Within r2SCAN+rVV10, the reaction MoCl5 → MoCl4* + Cl* at a full inhibitor layer of ethanol (bound by EtOH + OH* → C2H5O* + H2O; 4.7 per nm²), less one molecule per cell, on a-Ta2O5 with a surface OH coverage of 4.7 per nm² (simulation cell cross-section 1.27 nm²) (remark: not checked against measurements; from a constrained structure, not a true saddle; one patch of a glass that a learned potential made; the slab has a lower form) is found to have a transition-state energy relative to the separated reactants of -0.01 eV and a surface reaction barrier starting from the adsorbed state of 1.17 eV.

The reaction Ru(EtCp)(dmpd) → Ru(dmpd)* + EtCp* (Ru(EtCp)(dmpd) = (2,4-dimethylpentadienyl)(ethylcyclopentadienyl)ruthenium) at a full inhibitor layer of trimethoxy(propyl)silane (bound by Si(nPr)(OMe)3 → SiC5H13O2* + CH3O*; 1.7 per nm²) on bare TiN(100) (1.78 nm² cell) was studied in optB88-vdW//r2SCAN+rVV10 (remark: not checked against measurements; from a constrained structure, not a true saddle), where its transition-state energy relative to the separated reactants equals 2.49 eV and its shift of the transition-state energy by the inhibitor, inhibited less uninhibited surface, each at its best site equals 2.30 eV.

The reaction tBuCOOH → O2CtBu* + H* (by O-H scission; tBuCOOH = pivalic acid) on a-Al2O3 with a surface OH coverage of 7.2 per nm² (simulation cell cross-section 1.11 nm²) was studied in r2SCAN+rVV10 (remark: this method missed its lab check on barriers; one patch of a glass that a learned potential made; the slab has a lower form), where its transition-state energy relative to the separated reactants equals -1.27 eV.

Within ωB97M-V//r2SCAN+rVV10, the reaction Hf(NMe2)4 → HfC8H24N4(H)* (in which the surface's O-H bond parts, with what it took from the surface in brackets; Hf(NMe2)4 = tetrakis(dimethylamido)hafnium) at a full inhibitor layer of pyrrole (bound by pyrrole + OH* → C4H4N* + H2O; 3.3 per nm²) on a-HfO2 with a surface OH coverage of 6.7 per nm² (simulation cell cross-section 1.19 nm²) (remark: not checked against measurements; from a constrained structure, not a true saddle; one patch of a glass that a learned potential made; the top may be a constrained point on the way into the layer) is found to have a transition-state energy relative to the separated reactants of -0.81 eV and a shift of the transition-state energy by the inhibitor, inhibited less uninhibited surface, each at its best site of 1.84 eV.

The reaction O-H* + MoCl5 → O-MoCl4* + HCl at a full inhibitor layer of pivalic acid (bound by tBuCOOH + OH* → C5H9O2* + H2O; 2.8 per nm²), less one molecule per cell, on a-SiO2 with a surface OH coverage of 4.1 per nm² (simulation cell cross-section 1.45 nm²) was studied in optB88-vdW//r2SCAN+rVV10 (remark: not checked against measurements; one patch of a glass that a learned potential made; the slab has a lower form), where its transition-state energy relative to the separated reactants equals -0.13 eV, its surface reaction barrier starting from the adsorbed state equals 1.06 eV, its shift of the transition-state energy by the inhibitor, inhibited less uninhibited surface, each at its best site equals 0.49 eV, its adsorbed-product state energy with respect to the isolated reactants equals -0.55 eV and its ΔE_rxn (separated reactants → separated products) equals -0.17 eV.

The reaction O-H* + MoCl5 → O-MoCl4* + HCl at a full inhibitor layer of acetic acid (bound by AcOH + OH* → C2H3O2* + H2O; 4.5 per nm²), less one molecule per cell, on hydroxylated ZrO2(-111) in the monoclinic phase, with 4.5 bridging OH/nm² (simulation cell cross-section 1.33 nm²) was studied in HSE06-D3(BJ)//r2SCAN+rVV10 (remark: not checked against measurements; an unconfirmed saddle), where its transition-state energy relative to the separated reactants equals -0.71 eV, its surface reaction barrier starting from the adsorbed state equals 0.49 eV and its shift of the transition-state energy by the inhibitor, inhibited less uninhibited surface, each at its best site equals 1.73 eV.

The reaction Ti-O + H2 → Ti-H + H-O of one molecule with one Ti-O bond in amorphous phase of TiO2 (minimum encountered when sampling such bonds) was studied in rev-vdW-DF2 on r2SCAN+rVV10 geometries (remark: barely checked against measurements; a learned potential made the glass; probably about 0.2 eV too low, to judge by coupled cluster on molecules; the search is unsure in glasses with a metal; reducing the cations instead may be far more favourable; the attacked bond doesn't fully break), where its ΔE‡ (relative to the separated gas molecule and glass) equals 1.20 eV.

Within optB88-vdW//r2SCAN+rVV10, the reaction SiH2(NEt2)2 → SiH(NEt2)2* + H* (SiH2(NEt2)2 = bis(diethylamino)silane) at a full inhibitor layer of aniline (bound by aniline → C6H6N* + ½ H2; 2.0 per nm²), less one molecule per cell, on clean W(110) surface (simulation cell cross-section 1.48 nm²) (remark: not checked against measurements) is found to have a transition-state energy relative to the separated reactants of -3.45 eV, a surface reaction barrier starting from the adsorbed state of 0.15 eV, a shift of the transition-state energy by the inhibitor, inhibited less uninhibited surface, each at its best site of -0.16 eV and an adsorbed-product state energy with respect to the isolated reactants of -3.64 eV.

Within optB88-vdW//r2SCAN+rVV10, the reaction MoCl5 → MoCl4* + Cl* at a full inhibitor layer of 1-hexyne (bound by BuCCH → C6H9* + ½ H2; 5.9 per nm²), less one molecule per cell, on clean Mo(110) surface (simulation cell cross-section 1.54 nm²) (remark: not checked against measurements; from a constrained structure, not a true saddle; the inhibitors move aside, over an unknown barrier; the top may be a constrained point on the way into the layer) is found to have a transition-state energy relative to the separated reactants of -0.66 eV.

Within r2SCAN+rVV10, the reaction HfCp(NMe2)3 → C11H22HfN3* + H* (by C-H scission; HfCp(NMe2)3 = (cyclopentadienyl)tris(dimethylamido)hafnium) at a full inhibitor layer of pivalic acid (bound by tBuCOOH → C5H9O2* + ½ H2; 3.8 per nm²), less one molecule per cell, on bare Ru(0001) (1.57 nm² cell) (remark: not checked against measurements; an unconfirmed saddle; the inhibitors move aside, over an unknown barrier) is found to have a transition-state energy relative to the separated reactants of 0.08 eV, a surface reaction barrier starting from the adsorbed state of 0.83 eV and a shift of the transition-state energy by the inhibitor, inhibited less uninhibited surface, each at its best site of 3.13 eV.

The reaction N-H* + Hf(NMe2)4 → N-Hf(NMe2)3* + HNMe2 (Hf(NMe2)4 = tetrakis(dimethylamido)hafnium) at a full inhibitor layer of 1,2,4-triazole (bound by triazole + NH2* → C2H2N3* + NH3; 3.4 per nm²), less one molecule per cell, on a-Si3N4 with 4.3 NH2/nm² and 4.3 NH/nm² (simulation cell cross-section 1.16 nm²) was studied in ωB97M-V//r2SCAN+rVV10 (remark: not checked against measurements; its edge-sharing tetrahedra may be unusually reactive; one patch of a glass that a learned potential made; the slab has a lower form), where its transition-state energy relative to the separated reactants equals -0.23 eV, its surface reaction barrier starting from the adsorbed state equals 1.35 eV, its shift of the transition-state energy by the inhibitor, inhibited less uninhibited surface, each at its best site equals 0.76 eV, its adsorbed-product state energy with respect to the isolated reactants equals -0.47 eV and its ΔE_rxn (separated reactants → separated products) equals -0.64 eV.

The reaction [C2H2N3]* + HfCp(NMe2)3 → NMe2* + [C2H2N3]Hf(C5H5)(NMe2)2* (HfCp(NMe2)3 = (cyclopentadienyl)tris(dimethylamido)hafnium) at a full inhibitor layer of 1,2,4-triazole (bound by triazole → C2H2N3* + ½ H2; 5.4 per nm²) on clean Cu(111) surface (simulation cell cross-section 1.48 nm²) was studied in optB88-vdW//r2SCAN+rVV10 (remark: not checked against measurements; a structure isn't fully relaxed; from a constrained structure, not a true saddle), where its transition-state energy relative to the separated reactants equals 1.48 eV and its surface reaction barrier starting from the adsorbed state equals 3.05 eV.

Within r2SCAN on r2SCAN+rVV10 geometries, the reaction Si-C + HF → Si-F + H-C of one molecule with one Si-C bond in a-SiCN:H with 21 at.% H (modeled as Si46N32C26H28) (single site chosen for a low-energy product: bond length 1.91 Å, Si under attack with 2 N and 2 C neighbors, departing C with 1 H and 3 Si neighbors and angles to the bond of 84°, 114° and 122°) (remark: barely checked against measurements; the glass is a bond-switching model; this glass's gap and easiest reactions may be those of defects; probably about 0.2 eV too low, to judge by coupled cluster on molecules) is found to have a ΔE‡ (relative to the separated gas molecule and glass) of 0.82 eV and an activation energy E_a from the lowest-energy pre-reaction state at the bond of 1.36 eV.

Within r2SCAN+rVV10, the reaction Si-C + H2O → Si-OH + H-C of one molecule with one Si-C bond in amorphous SiOCN with 11% H (modelled as Si40O40N18C10H14) (at one 1.86 Å bond picked as typical, with the attacked Si bonded to 2 O, 1 N and 1 C, and the leaving C to 2 H and 2 Si at angles of 109°, 110° and 112° to the bond) (remark: barely checked against measurements; the glass is a bond-switching model; probably about 0.2 eV too low, to judge by coupled cluster on molecules) is found to have a ΔE‡ (relative to the separated gas molecule and glass) of 1.58 eV and an activation energy E_a from the lowest-energy pre-reaction state at the bond of 2.39 eV.

Within r2SCAN on r2SCAN+rVV10 geometries, the reaction Si-CH3 + H2O → Si-OH + CH4 of one molecule with one Si-CH3 bond in a-SiCN:H with 39 at.% H (modeled as Si36N22C28H54) (at one 1.86 Å Si–C linkage selected for a low-energy saddle point, target Si bonded to 3 N and 1 C, leaving C to 3 H and 1 Si, with Si–C–X angles of 109°, 112° and 113°) (remark: barely checked against measurements; the glass is a bond-switching model; probably about 0.2 eV too low, to judge by coupled cluster on molecules) is found to have a ΔE‡ (relative to the separated gas molecule and glass) of 1.65 eV and an activation energy E_a from the lowest-energy pre-reaction state at the bond of 1.88 eV.

The reaction Si-O + NH3 → Si-NH2 + H-O of one molecule with one Si-O bond in silicon oxycarbide (amorphous, 9 at% C, 0 at% H, model formula Si42C10O64) (at a typical Si–O–Si linkage of 122°, breaking bond 1.61 Å, target Si bonded to 4 O, leaving O to 2 Si) was studied in r2SCAN on r2SCAN+rVV10 geometries (remark: barely checked against measurements; the glass is a bond-switching model; probably about 0.2 eV too low, to judge by coupled cluster on molecules), where its ΔE‡ (relative to the separated gas molecule and glass) equals 1.78 eV and its activation energy E_a from the lowest-energy pre-reaction state at the bond equals 1.93 eV.